With AM05, we obtain for ordered YIn₀.₅Ga₀.₅O₃ (R3, no. 146) (remark: doubtful: it includes the strain energy of another functional's geometry) a formation energy of -2.53 eV/atom. Calculations on C₂TaTi (P6̄m2, no. 187) with DFT (PBEsol) yield a formation energy of -0.58 eV/atom. With DFT (PBEsol), we obtain for TiSiO₄ (titanium orthosilicate) (P2₁/c, no. 14) a formation energy of -2.92 eV/atom. With DFT (PBE), we obtain for GePdO2 (Imma) a formation energy of -0.75 eV/atom. Calculations on Al2NP (R3m) with DFT (PBE) yield a formation energy of -0.67 eV/atom. With MACE-MPA-0 (machine-learned potential), we obtain for GdLuO₃ (P3m1, no. 156) a formation energy of -3.66 eV/atom. Calculations on ZrPt3S4Se4 (P2/m) with r2SCAN meta-GGA (remark: doubtful: it includes the strain energy of another functional's geometry) yield a formation energy of -0.66 eV/atom. Calculations on CIn₂SV (P6̄m2, no. 187) with BLYP yield a formation energy of 0.06 eV/atom. Calculations on InAlPAs (P3m1) with PBE+D3(BJ) (remark: doubtful: it includes the strain energy of another functional's geometry) yield a formation energy of -0.31 eV/atom. Calculations on Cu₂MgSnS₄ (copper magnesium tin sulfide) (P3̄m1, no. 164) with MACE-MPA-0 (machine-learned potential) yield a formation energy of -0.42 eV/atom. With DFT (PBE), we obtain for GeO₇Sc₂Si (Cm, no. 8) a formation energy of -2.82 eV/atom. Calculations on WPBr (P-6m2) with PBE+D3(BJ) yield a formation energy of 0.12 eV/atom. With r²SCAN+SOC, we obtain for PSe₂Te₂Y (P6̄m2, no. 187) (remark: doubtful: it includes the strain energy of another functional's geometry) a formation energy of -0.52 eV/atom. Calculations on B₂Fe₂NiRu (Fmm2, no. 42) with DFT (PBE) yield a formation energy of -0.18 eV/atom. Calculations on Cd5ZnSSe5 (Pm) with PW91 (remark: doubtful: it includes the strain energy of another functional's geometry) yield a formation energy of -0.64 eV/atom. With DFT (PBE), we obtain for ordered Cs₀.₅Li₀.₅NbO₃ (R32, no. 155) (remark: doubtful: it includes the strain energy of another functional's geometry) a formation energy of -2.25 eV/atom. Calculations on a 2D sheet of GaCl₃ (gallium trichloride) with SevenNet-0 (machine-learned potential) yield a formation energy of -1.15 eV/atom. Calculations on CaCuO2 (P4/mmm) with SevenNet-0 (machine-learned potential) yield a formation energy of -1.81 eV/atom. Calculations on Fe₄Ni₃Pt (P4/mmm, no. 123) with PET-OMat-S (machine-learned potential) yield a formation energy of -0.11 eV/atom. Calculations on SbSI (antimony sulfoiodide) (P2₁/m, no. 11) with PBE+D3(BJ) yield a formation energy of -0.51 eV/atom. In the lab, SbSI (phase not stated) shows a formation enthalpy of -25.4 kcal/mol, or -0.367 eV/atom (vapour pressure measurement). With DFT (PBE), we obtain for Ge₂Sb₂Te₅ (GST) (Cm, no. 8) a formation energy of -0.07 eV/atom. As measured, Ge2Sb2Te5 (layered tetradymite-like, P-3m1) has a formation enthalpy of -96.16 kJ/mol (298 K, silver-saturated, extrapolated from 455-505 K, EMF of galvanic cells). Calculations on MnO₅W (P4/n, no. 85) with PBE+U yield a formation energy of -1.74 eV/atom. Calculations on ordered Sn₀.₅Ge₀.₅S₀.₅Se₁.₅ (P3m1, no. 156) with PET-MAD-S 1.6+D3(BJ) (machine-learned potential) yield a formation energy of -0.33 eV/atom. Calculations on Ni₂O₄Zn spinel (magnetic ordering: ferromagnetic) with DFT (PBE) yield a formation energy of -0.99 eV/atom. Calculations on PtS₄Zr (P2/m, no. 10) with DFT (PBE) (remark: doubtful: it includes the strain energy of another functional's geometry) yield a formation energy of -1.01 eV/atom. With DFT (PBE), we obtain for W2SeO9 (P4/mmm) a formation energy of -1.38 eV/atom. Calculations on Ta2MoTiSi4 (Pmm2) with LAK (remark: doubtful: it includes the strain energy of another functional's geometry) yield a formation energy of -0.22 eV/atom. With AM05, we obtain for Ti3Mo3CN5 (P3m1) (remark: doubtful: it includes the strain energy of another functional's geometry) a formation energy of -1.14 eV/atom. With DFT (PBE), we obtain for Cd₃CoTb₁₀ (P6₃/mmc, no. 194) a formation energy of -0.21 eV/atom. With DFT (PBEsol), we obtain for ordered In₀.₅Al₀.₅Sb (P4̄m2, no. 115) a formation energy of -0.09 eV/atom. With DFT (PBEsol), we obtain for C₃Nb₂Ta (P6̄m2, no. 187) a formation energy of -0.45 eV/atom. With DFT-LDA, we obtain for C₇Si₅ (Amm2, no. 38) (remark: doubtful: it includes the strain energy of another functional's geometry) a formation energy of 0.73 eV/atom.